Simulation summary

WVO₄ (space group Pbcn, orthorhombic) by r2SCAN+U -> theoretical bandgap energy 0.00 eV
ordered Sr₀.₂₅Ca₀.₇₅O (space group Pm3̄m, cubic), (110) surface by DFT (r2SCAN) -> γ_surf 1.07 J/m²
Ni₂Co₅ (space group C2/m, monoclinic) by DFT (r2SCAN) -> formation energy per atom 0.00 eV/atom
Nb₂SrO₄ (space group Pbcm, orthorhombic), (010) surface by HSE06, as a correction to r2SCAN+rVV10 -> ionization energy I from DFT-HSE06 2.16 eV, EA (HSE06) 0.23 eV
Nb₅Ta₃Na₃K₅O₂₄ (space group P1, triclinic) by DFT (r2SCAN) -> bulk elastic modulus 152 GPa
Sn₂AgCa₂ (space group C2/m, monoclinic) by DFT (r2SCAN) -> formation energy per atom -0.63 eV/atom
In5As3S3 (space group Pmm2), (010) surface by r2SCAN+rVV10 -> γ_surf 0.67 J/m²
yttrium tritelluride (YTe₃) (space group Cmcm, orthorhombic) by r2SCAN+D4 -> volumetric mass density 6.49 g/cc, decomposition energy ΔE_d (compound minus competing phases) -16 meV atom⁻¹, N(E_F) 0.20 per eV per atom
Ba2Cu2O3 (space group C2/m) by an optimally tuned hybrid (PBE-based, with a spin-orbit correction) -> theoretical E_g,dir − E_g,fund (OT hybrid functional) 0.07 eV
defect chalcopyrite zinc gallium selenide by DD-r2SCANH with spin-orbit coupling -> excess of the smallest direct bandgap over the fundamental bandgap at the DD-r2SCANH level 0.00 eV
zinc(II) oxide (ZnO) by r2SCAN, without spin-orbit coupling, over all directions -> m_e* 0.21 m_e; vs measured: electron mass 0.27 m_e (wurtzite)
Al5C3N (space group P63mc) by the study of doping limits (r2SCAN+rVV10, against HSE06's band edges) -> depth of the n-type pinning level below the bottom of the conduction band 0.47 eV, lowest Fermi level attainable by p-type doping, referenced to the VBM 1.18 eV
Sn₉TiO₂₀ (space group C2/m, monoclinic) by HSE06 with spin-orbit coupling where it matters, at 300 K -> conduction-band DOS effective mass from HSE06 0.27 m_e
Ag8Cd3AuGe4Te12Se4 (space group Cm) by r2SCAN+rVV10 -> formation energy per atom -0.16 eV/atom
Ho₄SiTe₃ (space group Cmmm, orthorhombic) by r2SCAN+rVV10 -> shear modulus of elasticity 42 GPa, E-modulus 105 GPa
HeV₈C₈ (space group F4̄3m, cubic), NM calculation by DFT (r2SCAN) -> volumetric mass density 5.63 g/cc, E_coh per atom 5.90 eV/atom, N(E_F) 0.487 per eV per atom